Computed values

Mo3S5Se3Ti in P3m1, #156, Te_Se (site 3 of 3), 1 in every 9 substituted
functional: PET-OMAD-S (machine-learned potential)
remark: doubtful: it includes the strain energy of another functional's geometry
substitution energy: 0.81 eV

In5PAs3Sb in Imm2, (010) surface, 8.7 Å film
functional: DFT (LDA)
ionization energy: 4.90 eV

CeZn2Al2 in I4/mmm, (100) surface, 4.2 Å film
functional: DFT (PBEsol)
remark: doubtful: the average over energy may be far from the value at the Fermi level itself, and can even change the other way
density of states within about 0.2 eV of the Fermi level: 2.182 states/eV per atom

CuO4Sn3, F_O (next to 4 Sn) in a sheet, 1 in every 16 substituted
functional: hybrid DFT (HSE06)
substitution energy: -1.37 eV